Computed values

Zr2CS MAX phase (P63/mmc) by isotropic Eliashberg theory in r2SCAN => isotropic Eliashberg Tc (r2SCAN, SOC-corrected where applicable) 0.0 K
MoAl4 (Cm) by isotropic Eliashberg theory in r2SCAN => isotropic Eliashberg Tc (r2SCAN, SOC-corrected where applicable) 0.6 K
CaCu10Zn2 (Fmmm) by isotropic Eliashberg theory in r2SCAN => isotropic Eliashberg Tc (r2SCAN, SOC-corrected where applicable) 0.0 K
Zr2Al3 (Fdd2) by isotropic Eliashberg theory in r2SCAN => isotropic Eliashberg Tc (r2SCAN, SOC-corrected where applicable) 0.0 K
Sc2ZnS (Cmcm) by isotropic Eliashberg theory in r2SCAN => isotropic Eliashberg Tc (r2SCAN, SOC-corrected where applicable) 0.8 K
Ti3C2P (P63/mmc) by isotropic Eliashberg theory in r2SCAN => isotropic Eliashberg Tc (r2SCAN, SOC-corrected where applicable) 0.4 K
Hf4C3 (C2/m), spin-orbit: if heavy by Eliashberg theory (on r2SCAN's linear response, with PBEsol's spin-orbit correction) => isotropic Eliashberg Tc (r2SCAN, SOC-corrected where applicable) 0.0 K, anisotropic Eliashberg Tc with the r2SCAN functional (incl. SOC correction, if any) 0.0 K, electron-phonon coupling constant λ 0.32, electron-phonon-coupling-weighted log-average phonon energy 30.2 meV, electronic heat capacity coefficient calculated with r2SCAN, after any correction for spin-orbit interaction 6.37 mJ/(mol K²), product λ⟨ω²⟩ of EPC constant and mean square phonon frequency in r2SCAN, with any SOC correction 683 meV²
Hf2PbC (hafnium lead carbide) (P63/mmc), spin-orbit: if heavy by Eliashberg theory (on r2SCAN's linear response, with PBEsol's spin-orbit correction) => isotropic Eliashberg Tc (r2SCAN, SOC-corrected where applicable) 0.4 K, anisotropic Eliashberg Tc with the r2SCAN functional (incl. SOC correction, if any) 0.5 K, electron-phonon coupling constant λ 0.41, electron-phonon-coupling-weighted log-average phonon energy 15.2 meV, electronic heat capacity coefficient calculated with r2SCAN, after any correction for spin-orbit interaction 4.93 mJ/(mol K²), London magnetic penetration depth of the defect-free crystal (r2SCAN plus any SOC correction) 47 nm
Ni3As2 (trinickel diarsenide) (Ibam) by isotropic Eliashberg theory in r2SCAN => isotropic Eliashberg Tc (r2SCAN, SOC-corrected where applicable) 0.2 K
NiZnAl4 (P4/mmm), spin-orbit: if heavy by isotropic Eliashberg theory in r2SCAN => isotropic Eliashberg Tc (r2SCAN, SOC-corrected where applicable) 0.0 K
AlB2-type scandium diboride by isotropic Eliashberg theory in r2SCAN => isotropic Eliashberg Tc (r2SCAN, SOC-corrected where applicable) 0.1 K
NbMoB (Cmcm) by isotropic Eliashberg theory in r2SCAN => isotropic Eliashberg Tc (r2SCAN, SOC-corrected where applicable) 0.0 K